DFT results

ordered Hf₀.₁₂₅Zr₀.₇₅Ti₀.₁₂₅ (Amm2) by r2SCAN → N(EF) 0.78 per eV per atom
MgNb₅O₈ (P4/m) by r2SCAN → N(EF) 0.13 per eV per atom
Rb₂Tl₂Cl₅ (Ima2) by r2SCAN+rVV10 → N(EF) 0.11 per eV per atom
Co₅B₁₆ (Pmma) by r2SCAN → N(EF) 0.20 per eV per atom
Mg₂Co₃Cu (R-3m) by r2SCAN → N(EF) 0.66 per eV per atom
Y₆P₅S (C2/m) by r2SCAN → N(EF) 0.16 per eV per atom
Y₈Ge₃CTe₄ (R-3m) by r2SCAN+rVV10 → N(EF) 0.078 per eV per atom
Sr2BiSe4 (Pbam) by r2SCAN+rVV10 → N(EF) 0.59 per eV per atom
La₂PdAgAs₂O₂ (P-4m2) by r2SCAN → N(EF) 0.48 per eV per atom
HfZr₂Ni₃PdAs₄ (Pm) by r2SCAN → N(EF) 0.12 per eV per atom
Zr3TaC4 (Cmmm) by r2SCAN → N(EF) 0.19 per eV per atom
TiNi4P2 (P42/mnm) by r2SCAN → N(EF) 0.73 per eV per atom